First-principles data

Calculations on SrAuIn2(130) surface [Cmcm, #63] with r2SCAN yield a surface energy σ of 0.69 J/m2.
Calculations on the (021) surface of Pd3B [Pnma] with RPBE yield a surface energy σ of 1.18 J/m2.
Experiment gives Nb (Im-3m) a mean surface energy of 2.1 J/m² (high temperature, near melting point). With r2SCAN, we obtain for A15 niobium(221) surface a surface energy σ of 2.30 J/m2.
With r2SCAN, we obtain for the (71-2) surface of Ag2ZnIn2S5 [Cm] a surface energy σ of 0.46 J/m2.
Calculations on the (22-43) surface of Ti8Sb [R-3] with r2SCAN yield a surface energy σ of 1.80 J/m2.
Calculations on Cr5Si(10-11) surface [P-3m1, #164] with r2SCAN yield a surface energy σ of 2.10 J/m2.
Calculations on Ni2HfGa(111) surface [Fm-3m, #225] (without spin polarization) with r2SCAN yield a surface energy σ of 2.09 J/m2.
With r2SCAN, we obtain for CaMg7Zn4O12(01-12) surface [P3m1, #156] a surface energy σ of 1.42 J/m2.